Simulation summary

optB88-vdW//r2SCAN+rVV10 predicts that the reaction O-[C3H9Si]* + MoO2Br2 → O-MoOBr2(O[C3H9Si])* at a full inhibitor layer of (dimethylamino)trimethylsilane (bound by SiMe3(NMe2) + H* → SiC3H9* + C2H7N; 2.8 per nm²) on amorphous SiO2 with 4.1 OH per nm² (1.45 nm² cell) (remark: not checked against measurements; one patch of a glass that a learned potential made; the slab has a lower form) has an ETS − E(separated reactants) of 1.09 eV, an activation barrier from the adsorbed state of 1.68 eV and an E(adsorbed products) − E(separated reactants) of -0.29 eV.
DD-PBE0 gives low-density amorphous InGaZnO4 (4.75 g/cm³) with one O atom replaced by F (on O site, pre-defect bond distances to Ga/Zn/Zn = 1.80/1.91/2.10 Å) (remark: a learned potential made the glass; not checked against measurements; one site in one model) an Ec − ε(1+/1−) of 0.07 eV.
r2SCAN+rVV10 predicts that a free-standing (-111) slab of monoclinic (P21/c) HfO2 with 5 cation layers (2 O replaced by NH on each surface per 44 Å² cell) (remark: not checked against measurements) has a surface formation energy (mean of both faces, relative to the crystal and free NH3 and H2O at 0 K) of 2.21 J/m², an energy above the monoclinic bulk (space group P21/c), with NH3 and H2O referenced to the free molecules at 0 K of 602.3 meV per cation and a substitution energy relative to the clean slab, per O replaced by NH, with NH3 as reactant and H2O as by-product (negative if exothermic) of 0.966 eV.